DFT results

[DFT (r2SCAN)] La2NiAl (space group R3m, no. 160): plasma frequency ωp = 3.31 eV, rms band velocity at the Fermi level = 3.16 ×10⁵ m/s, ρλ = 15.0 ×10⁻¹⁶ Ω m², lowest plasma frequency ωp = 3.24 eV, largest principal value of ωp = 3.46 eV, ρλ along the most favorable axis = 13.5 ×10⁻¹⁶ Ω m²
[DFT (r2SCAN)] YRh2Ga2 (space group P4/nmm, no. 129): plasma frequency ωp = 4.32 eV, rms band velocity at the Fermi level = 5.26 ×10⁵ m/s, ρλ = 14.5 ×10⁻¹⁶ Ω m², lowest plasma frequency ωp = 3.44 eV, largest principal value of ωp = 4.69 eV, ρλ along the most favorable axis = 12.3 ×10⁻¹⁶ Ω m²
[DFT (r2SCAN)] InTi4N3 (space group P63/mmc, no. 194): plasma frequency ωp = 1.73 eV, rms band velocity at the Fermi level = 2.50 ×10⁵ m/s, ρλ = 45.7 ×10⁻¹⁶ Ω m², lowest plasma frequency ωp = 1.64 eV, largest principal value of ωp = 1.90 eV, ρλ along the most favorable axis = 37.3 ×10⁻¹⁶ Ω m²
[DFT (r2SCAN)] NiRh4ZnGa2 (space group P4/mmm, no. 123): plasma frequency ωp = 4.35 eV, rms band velocity at the Fermi level = 5.23 ×10⁵ m/s, ρλ = 18.3 ×10⁻¹⁶ Ω m², lowest plasma frequency ωp = 4.20 eV, largest principal value of ωp = 4.41 eV, ρλ along the most favorable axis = 17.5 ×10⁻¹⁶ Ω m²
[DFT (r2SCAN)] BaNiTiS3 (space group Cmcm, no. 63): plasma frequency ωp = 1.18 eV, rms band velocity at the Fermi level = 2.07 ×10⁵ m/s, ρλ = 80.5 ×10⁻¹⁶ Ω m², lowest plasma frequency ωp = 0.29 eV, largest principal value of ωp = 1.66 eV, ρλ along the most favorable axis = 43.8 ×10⁻¹⁶ Ω m²
[DFT (r2SCAN)] CaPt12B6 (space group R-3m, no. 166): plasma frequency ωp = 3.22 eV, rms band velocity at the Fermi level = 4.26 ×10⁵ m/s, ρλ = 22.2 ×10⁻¹⁶ Ω m², lowest plasma frequency ωp = 2.83 eV, largest principal value of ωp = 3.40 eV, ρλ along the most favorable axis = 20.0 ×10⁻¹⁶ Ω m²
[DFT (r2SCAN)] Ti2TaNbC4 (space group P2/m, no. 10): plasma frequency ωp = 5.99 eV, rms band velocity at the Fermi level = 7.05 ×10⁵ m/s, ρλ = 10.0 ×10⁻¹⁶ Ω m², lowest plasma frequency ωp = 5.90 eV, largest principal value of ωp = 6.10 eV, ρλ along the most favorable axis = 9.71 ×10⁻¹⁶ Ω m²
[DFT (r2SCAN)] Rb5Au4 (space group P21/c, no. 14): plasma frequency ωp = 1.44 eV, rms band velocity at the Fermi level = 2.50 ×10⁵ m/s, ρλ = 63.6 ×10⁻¹⁶ Ω m², lowest plasma frequency ωp = 1.11 eV, largest principal value of ωp = 1.72 eV, ρλ along the most favorable axis = 47.4 ×10⁻¹⁶ Ω m²
[DFT (r2SCAN)] Ca5Ag12Zn2 (space group C2/m): plasma frequency ωp = 3.98 eV, rms band velocity at the Fermi level = 5.83 ×10⁵ m/s, ρλ = 19.4 ×10⁻¹⁶ Ω m², lowest plasma frequency ωp = 3.25 eV, largest principal value of ωp = 4.53 eV, ρλ along the most favorable axis = 15.3 ×10⁻¹⁶ Ω m²
[DFT (r2SCAN)] Zr2FeCo (space group P4/mmm, no. 123): plasma frequency ωp = 4.86 eV, rms band velocity at the Fermi level = 5.47 ×10⁵ m/s, ρλ = 11.9 ×10⁻¹⁶ Ω m², lowest plasma frequency ωp = 4.72 eV, largest principal value of ωp = 4.94 eV, ρλ along the most favorable axis = 11.4 ×10⁻¹⁶ Ω m²
[r²SCAN+U] CuPd2O4 (space group Fd-3m): plasma frequency ωp = 2.28 eV, rms band velocity at the Fermi level = 2.39 ×10⁵ m/s, ρλ = 25.1 ×10⁻¹⁶ Ω m²
[DFT (r2SCAN)] Mg2NiAu (space group P4/mmm, no. 123): plasma frequency ωp = 5.92 eV, rms band velocity at the Fermi level = 7.40 ×10⁵ m/s, ρλ = 11.6 ×10⁻¹⁶ Ω m², lowest plasma frequency ωp = 5.90 eV, largest principal value of ωp = 5.93 eV, ρλ along the most favorable axis = 11.5 ×10⁻¹⁶ Ω m²
[DFT (r2SCAN)] Pd7InAs2 (space group I4/mmm, no. 139): plasma frequency ωp = 4.24 eV, rms band velocity at the Fermi level = 5.36 ×10⁵ m/s, ρλ = 17.6 ×10⁻¹⁶ Ω m², lowest plasma frequency ωp = 4.18 eV, largest principal value of ωp = 4.36 eV, ρλ along the most favorable axis = 17.5 ×10⁻¹⁶ Ω m²
[DFT (r2SCAN)] Y2Ir3AlSi4 (space group P-4m2, no. 115): plasma frequency ωp = 4.43 eV, rms band velocity at the Fermi level = 5.28 ×10⁵ m/s, ρλ = 14.1 ×10⁻¹⁶ Ω m², lowest plasma frequency ωp = 2.54 eV, largest principal value of ωp = 5.12 eV, ρλ along the most favorable axis = 10.8 ×10⁻¹⁶ Ω m²
[DFT (r2SCAN)] BaLaZn2Si2 (space group P-3m1, no. 164): plasma frequency ωp = 2.44 eV, rms band velocity at the Fermi level = 3.06 ×10⁵ m/s, ρλ = 27.6 ×10⁻¹⁶ Ω m², lowest plasma frequency ωp = 1.14 eV, largest principal value of ωp = 2.88 eV, ρλ along the most favorable axis = 20.7 ×10⁻¹⁶ Ω m²
[DFT (r2SCAN)] Hf2S3 (space group Cc, no. 9): plasma frequency ωp = 3.16 eV, rms band velocity at the Fermi level = 4.31 ×10⁵ m/s, ρλ = 21.7 ×10⁻¹⁶ Ω m², lowest plasma frequency ωp = 1.20 eV, largest principal value of ωp = 3.83 eV, ρλ along the most favorable axis = 15.3 ×10⁻¹⁶ Ω m²
[DFT (r2SCAN)] Ag3In (space group I4/mmm, no. 139): plasma frequency ωp = 8.72 eV, rms band velocity at the Fermi level = 13.9 ×10⁵ m/s, ρλ = 9.22 ×10⁻¹⁶ Ω m², lowest plasma frequency ωp = 8.65 eV, largest principal value of ωp = 8.85 eV, ρλ along the most favorable axis = 8.89 ×10⁻¹⁶ Ω m²
[DFT (r2SCAN)] Y3Au4Zn7 (space group C2/m, no. 12): plasma frequency ωp = 3.80 eV, rms band velocity at the Fermi level = 4.84 ×10⁵ m/s, ρλ = 18.1 ×10⁻¹⁶ Ω m², lowest plasma frequency ωp = 3.00 eV, largest principal value of ωp = 4.57 eV, ρλ along the most favorable axis = 13.2 ×10⁻¹⁶ Ω m²
[DFT (r2SCAN)] MgMnPt2 (space group P4/mmm, no. 123): plasma frequency ωp = 5.22 eV, rms band velocity at the Fermi level = 7.90 ×10⁵ m/s, ρλ = 15.1 ×10⁻¹⁶ Ω m², lowest plasma frequency ωp = 4.66 eV, largest principal value of ωp = 6.19 eV, ρλ along the most favorable axis = 10.9 ×10⁻¹⁶ Ω m²
[DFT (r2SCAN)] Mg3IrZn8 (space group R3m, no. 160): plasma frequency ωp = 3.62 eV, rms band velocity at the Fermi level = 5.95 ×10⁵ m/s, ρλ = 24.4 ×10⁻¹⁶ Ω m², lowest plasma frequency ωp = 3.55 eV, largest principal value of ωp = 3.75 eV, ρλ along the most favorable axis = 20.7 ×10⁻¹⁶ Ω m²
[DFT (r2SCAN)] Ba3Ag2Zn4 (space group C2/m, no. 12): plasma frequency ωp = 3.87 eV, rms band velocity at the Fermi level = 5.20 ×10⁵ m/s, ρλ = 18.6 ×10⁻¹⁶ Ω m², lowest plasma frequency ωp = 3.39 eV, largest principal value of ωp = 4.19 eV, ρλ along the most favorable axis = 17.3 ×10⁻¹⁶ Ω m²
[r²SCAN+rVV10] Ho6MnBi2 (space group P-62m, no. 189): plasma frequency ωp = 1.59 eV, rms band velocity at the Fermi level = 2.83 ×10⁵ m/s, ρλ = 60.7 ×10⁻¹⁶ Ω m², lowest plasma frequency ωp = 1.23 eV, largest principal value of ωp = 2.13 eV, ρλ along the most favorable axis = 35.6 ×10⁻¹⁶ Ω m²
[DFT (r2SCAN)] Y3IrGe3 (space group C2/m, no. 12): plasma frequency ωp = 2.49 eV, rms band velocity at the Fermi level = 3.15 ×10⁵ m/s, ρλ = 27.4 ×10⁻¹⁶ Ω m², lowest plasma frequency ωp = 1.84 eV, largest principal value of ωp = 2.77 eV, ρλ along the most favorable axis = 20.6 ×10⁻¹⁶ Ω m²
[DFT (r2SCAN)] CeMn2Si2 (space group I4/mmm, no. 139): plasma frequency ωp = 2.23 eV, rms band velocity at the Fermi level = 2.11 ×10⁵ m/s, ρλ = 22.4 ×10⁻¹⁶ Ω m², lowest plasma frequency ωp = 2.00 eV, largest principal value of ωp = 2.63 eV, ρλ along the most favorable axis = 16.3 ×10⁻¹⁶ Ω m²